Calculated properties

compound, symmetry, system, functional, remark, formation energy [eV]
tetragonal CuGaSnSe4, I-4, "neutral Cu_Ga defect, 35-atom host supercell, chemical potentials taken from the elemental phases", DFT (PBEsol), doubtful, 1.58
Hf8C3N3S2, P-3m1, "neutral C vacancy (site 2 of 2), 48-atom cell, from the pure elements", mBEEF, doubtful: it includes the strain energy of another functional's geometry, 2.30
hexagonal NaZnP, P63/mmc, "neutral Kr_i defect, 24-atom host supercell, chemical potentials taken from the elemental phases", rev-vdW-DF2, doubtful: it includes the strain energy of another functional's geometry, 2.66
tetragonal Fe3Ni4Ga, I4/mmm, "neutral Ni_Ga defect, 32-atom host supercell, chemical potentials taken from the elemental phases", DFT (PBEsol), -, 0.57
orthorhombic La3Ti4O12, Amm2, "neutral V_La defect (site 3 of 3), 38-atom host supercell, chemical potentials taken from the elemental phases", WC, doubtful: it includes the strain energy of another functional's geometry, 6.58
monoclinic Ga6AlBAs8, Pm, "neutral B_As defect (site 7 of 8), 32-atom host supercell, chemical potentials taken from the elemental phases", HSE06 hybrid DFT, doubtful: it includes the strain energy of another functional's geometry, 3.44
orthorhombic ordered AlP0.25As0.5Sb0.25, Amm2, "neutral V_Al defect (next to 2 As and 2 P), 32-atom host supercell, chemical potentials taken from the elemental phases", WC, doubtful: it includes the strain energy of another functional's geometry, 3.99
orthorhombic ordered Ge0.125Si0.875, Pmma, "neutral V_Si defect (site 5 of 5), 32-atom host supercell, Si-rich regime", PET-MAD-S 1.6 (machine-learned potential), -, 3.90